| crystal | symmetry | system | functional | remark | result |
|---|---|---|---|---|---|
| Pu2Ni2Sn | P4/mbm, no. 127 | - | TASK | not the ground state | electronic density of states near the Fermi level (within about 0.4 eV) 1.794 states/eV per atom; DOS spin polarization near E_F 79.62 %; largest atomic spin magnetic moment 5.479 Bohr magnetons |
| CaIn3Bi2 | C2/c, no. 15 | - | DFT (PBEsol) | - | V/N 28.2 Å^3/atom |
| ordered LiTa0.5Nb0.5O3 | P4mm, no. 99 | Ti substitutional on Nb, 1 out of 4 | DFT (r2SCAN) | - | lattice parameter along the a axis 5.528 Å; lattice parameter c 4.029 Å; average distance from the dopant site to its 5 nearest neighbors 1.924 Å; ΔV_atom/V_atom -0.986 % |
| HgZn4Te5 | R3m | (11-20) surface, 8.7 Å film | hybrid DFT (HSE06) | - | calculated VBM–CBM gap 2.16 eV |
| Nb8Pt | I4/mmm | (100) surface, 9.7 Å film | hybrid DFT (HSE06) | doubtful: it includes the strain energy of another functional's geometry | E_surf 3.07 J/m² |
| Ca3VN3 | Cmcm, no. 63 | Cd substitutional on vanadium, 1 out of 4 | hybrid DFT (HSE06) | - | energy of substitution 5.09 eV |
| BrCl | Cmcm, no. 63 | - | r²SCANh | - | calculated largest gap near E_F 2.746 eV; calculated highest occupied to lowest unoccupied eigenvalue gap 2.746 eV |
| RbLaTl2Br6 | R3, no. 146 | - | r²SCAN+D3(BJ) | - | calculated largest gap near E_F 3.854 eV; calculated highest occupied to lowest unoccupied eigenvalue gap 3.854 eV |
| Co3NiAl4 | P4/mmm, no. 123 | neutral Ni vacancy defect, 32-atom supercell | PBEsol+U | - | electronic density of states near the Fermi level (within about 0.4 eV) 0.365 states/eV per atom; DOS spin polarization near E_F 3.97 %; total spin moment m_s of the cell 7.627 Bohr magnetons; largest atomic spin magnetic moment 1.188 Bohr magnetons |
| Ir2In3 | - | (0001) thin film, roughly 11 angstroms thick | HISS | - | E_vac − E_F 4.46 eV |
| In2AlAsSb2 | P3m1, no. 156 | Si substitutional on Al (next to 4 Sb), 12.5% Si doping | DFT (LDA) | - | calculated highest occupied to lowest unoccupied eigenvalue gap 0.000 eV |
| CaPd6In6 | Immm, no. 71 | - | r²SCAN+SOC | - | electronic density of states near the Fermi level (within about 0.4 eV) 0.485 states/eV per atom |